At the PBEsol ΔSCF on r2SCAN+rVV10 geometries level, a surface Mo atom (bonded to H and 10 Mo, and to 2 C of the adsorbate; 0.1 Å above the adsorbate-free surface's top heavy atom) beside reacted GaEt3 (split into C4H10Ga (on Mo) and C2H5 (on Mo)) on clean Mo(110) (surface coverage 0.89 nm⁻²) (remark: its lab check passed, but had no case like this; other products may be lower) shows a Mo 3d5/2 core-level binding energy relative to EF (calibrated against one experimental peak) of 227.86 eV and a Mo 3d5/2 CLS relative to the substrate component of -0.04 eV.